wurtzite gallium mononitride, Cd–Sn defect pair (CdGa–SnGa), charge +1, spin 1/2, about Cs symmetry, nucleus: N with 3 Ga at 1.90 to 1.92 Å and 1 Cd at 2.13 Å, 3.57 Å from the atom with the most spin, mean of 2 alike / hybrid DFT (HSE06) / isotropic ¹⁴N hyperfine coupling a: 1.80 MHz / axial ¹⁴N hyperfine coupling b (A∥ = a + 2b): 3.07 MHz / quadrupole coupling eQVzz/h of ¹⁴N: 0.68 MHz / field-gradient asymmetry η: 0.83 / net spin on the atom (in its Voronoi cell): 0.057 electrons / net s spin on the atom (in its PAW sphere): 0.001 electrons